| formula | space group | case | lab value | functional | calculated E$_{gap}$ [eV] |
|---|---|---|---|---|---|
| BAl$_{2}$N$_{3}$ | Cmc2$_{1}$ | - | - | WC | 4.60 |
| CdMg$_{2}$O$_{3}$ | P4$_{2}$/mmc | same cell size and shape as Mg$_{2}$ZnO$_{3}$ | - | PBEsol | 1.37 |
| HfAuAl | P-6m2 | - | - | GAM | 0.00 |
| Cd2OS | Pnma | - | - | PBE0-1/3 | 2.34 |
| CdCaNH | P6$_{3}$mc | - | - | GW (G₀W₀@HSE06) | 2.28 |
| YGeS | P4/nmm | - | - | HSEsol | 0.00 |
| AlGaSe2 | Cm | - | - | HSE06+D3(BJ) | 2.34 |
| Ti$_{6}$O | P-31m | -2% uniaxial strain parallel to [11-20] | - | HISS | 0.00 |
| NiAs-type CuSn | - | (0001) biaxial strain, ε$_{∥}$ = +2%, ε$_{⊥}$ = 0 | - | MS-B86bl | 0.00 |
| GaK$_{2}$H$_{5}$ | P4/mmm | - | - | LDA (VWN) | 0.68 |
| Rb$_{2}$SeBr$_{4}$ | I4/mmm | (110)-plane biaxial strain: +1% | - | GW (G₀W₀@PBE) | 3.83 |
| ZnSb$_{2}$Se | R3m | - | - | HSE06+D3(BJ) | 0.41 |
| AlCu$_{2}$Mo | Cmmm | - | - | r2SCAN | 0.00 |
| NbBiO$_{4}$ | I4$_{1}$/a | - | NbBiO4 (phase not stated): band gap = 2.6 eV | Hartree-Fock | 11.18 |
| GaNaO$_{2}$ | R3m | - | - | B3PW91 | 5.15 |
| CaLa2HfO6 | R3 | - | - | HSE06 | 6.11 |
| NiAlCu2 | I-4m2 | - | - | r2SCAN | 0.00 |
| ZnHOF | R3m | started as Cm | ZnHOF (Pna21): optical gap = 3.25 eV (298 K, indirect transition assumed, UV-Vis Tauc plot) | r2SCAN | 3.64 |
| BeZnSe2 | I-42d | - | - | DD-RSH-CAM | 4.07 |
| InScAg$_{2}$S$_{4}$ | I-4 | - | - | PBEsol | 1.44 |
| chalcopyrite ZnGeAs2 | I-42d | -1% uniaxial strain along [100] | unstrained ZnGeAs2 (chalcopyrite, I-42d): band gap = 1.15 eV (300 K) | mBEEF | 0.59 |
| HfAgCuMgTe$_{4}$ | I-4 | - | - | evGW@r2SCAN | 2.05 |
| ordered CdS$_{0.2}$Se$_{0.8}$ | I-4 | - | - | HSE06 | 1.58 |
| MoLuO$_{4}$Cl | P-1 | (001) biaxial strain, ε$_{∥}$ = +2%, ε$_{⊥}$ = 0 | - | DSH+SOC | 5.33 |